First-principles data

Within RPBE, the (332) surface plane of Ni2B (space group I4/mcm) (non-spin-polarized) is found to have an E_surf of 2.01 J/m2. Within r2SCAN, the (102) surface plane of chalcopyrite AgInTe2 is found to have an E_surf of 0.31 J/m2. Within r2SCAN, the (110) surface plane of Ca2Co3O8 (space group C2/m) is found to have an E_surf of 0.93 J/m2. Within r2SCAN, the (001) surface of HfTaC (space group Pnma) is found to have an E_surf of 2.83 J/m2. The (010) surface plane of Nb5Mo5Si6 (space group Cm) was studied in r2SCAN, where its E_surf equals 2.23 J/m2. The (311) surface of Th2NiRu (space group Fm-3m) (no spin) was studied in r2SCAN, where its E_surf equals 0.97 J/m2. The (001) surface plane of TlCu4Te3 (space group P4/mmm) was studied in r2SCAN, where its E_surf equals 0.01 J/m2. The (102) surface plane of Sc3SbS (space group Pnma) was studied in r²SCAN+rVV10, where its E_surf equals 1.30 J/m2. Within r2SCAN, the (021) surface plane of La2Mo3O12 (space group C2/c) is found to have an E_surf of 0.54 J/m2. Within r2SCAN, the (0001) surface plane of Zr2B (space group R-3m) is found to have an E_surf of 1.75 J/m2. The (221) surface of Ta3Ge2 (space group P4/mbm) was studied in r2SCAN, where its E_surf equals 1.68 J/m2. Within r2SCAN, the (110) surface plane of Co14Pt (space group P42/mnm) is found to have an E_surf of 2.19 J/m2. The (001) surface plane of Na3CaTbMo4O16 (space group P-1) was studied in r2SCAN, where its E_surf equals 0.45 J/m2. The (0001) surface of Tl2BaO2 (space group R-3m) was studied in r²SCAN+U+rVV10, where its E_surf equals 0.20 J/m2. The (112) surface plane of BaZn2O3 (space group Immm) was studied in r2SCAN, where its E_surf equals 0.93 J/m2. Within r2SCAN, the (100) surface of Cu2GeTe2S (space group Imm2) is found to have an E_surf of 0.34 J/m2. The (110) surface plane of ZrTi3Ge2 (space group I4mm) was studied in r2SCAN, where its E_surf equals 1.80 J/m2. Within r2SCAN, the (110) surface plane of L21 Co2TiAl is found to have an E_surf of 2.54 J/m2. Within r2SCAN, the (1-10) surface plane of Ca32Ti7MoN32 (space group P1) (remark: perhaps lowered by a distortion) is found to have an E_surf of 0.92 J/m2. Within r²SCAN+rVV10, the (111) surface plane of CsBaI3 (space group Pnma) is found to have an E_surf of 0.25 J/m2. Within r²SCAN+rVV10, the (100) surface plane of cubic CdIn2S4 is found to have an E_surf of 0.68 J/m2. The (311) surface plane of YHf3Ir2 (space group Fd-3m) was studied in r2SCAN, where its E_surf equals 1.69 J/m2. Within r²SCAN+U+rVV10, the (130) surface of KMnPO4·H2O (space group Pmn21) is found to have an E_surf of 0.60 J/m2. The (001) surface plane of Sr2FeCrAsO3 (space group P4/nmm) was studied in r2SCAN, where its E_surf equals 1.24 J/m2. Within r2SCAN, the (0001) surface plane of LaHf2N3 (space group P-3m1) is found to have an E_surf of 1.69 J/m2. The (0001) surface plane of CdI2-type IrTe2 was studied in rev-vdW-DF2, where its E_surf equals 0.40 J/m2. Within r2SCAN, the (100) surface plane of LaTmO3 (space group Pnma) is found to have an E_surf of 1.18 J/m2. The (001) surface plane of BaCu9Ge4 (space group I4/mcm) was studied in r2SCAN, where its E_surf equals 1.02 J/m2. The (221) surface plane of CaPt3 (space group Pm-3m) was studied in r2SCAN, where its E_surf equals 1.29 J/m2. Within r²SCAN+rVV10, the (20-1) surface of La2Sc3Ga4 (space group P21/c) is found to have an E_surf of 1.42 J/m2. Within r²SCAN+rVV10, the (112) surface of Hg2SeS (space group P-4m2) is found to have an E_surf of 0.32 J/m2. The (101) surface of Ni15Zn4Ge (space group P4/mmm) was studied in r2SCAN, where its E_surf equals 2.29 J/m2.